DFT results

| Compound | Case | Theory | Remark | Estimated residual outward kinetic energy of HfF<sub>5</sub> after escape, for a recoil energy of 16.87 eV [eV] | Estimated residual outward kinetic energy of HfF<sub>5</sub> after escape, for a recoil energy of 20.69 eV [eV] |
|---|---|---|---|---|---|
| rearranged form of amorphous HfO2 with F, then modified (O replaced by 2 F: 3.3 per nm²) | recoil ejection of HfF5 from the surface, kick along the outward surface normal applied to HfF<sub>5</sub> as a unit, bridging ligands included, 1 Hf-O, 1 Hf-F and 4 F-Hf surface bonds, Hf 2.21 Å beneath the topmost atom, 1.19 nm² supercell, T = 0 K | r²SCAN molecular dynamics | not checked against measurements; a learned potential made the glass | 1.02 | 5.05 |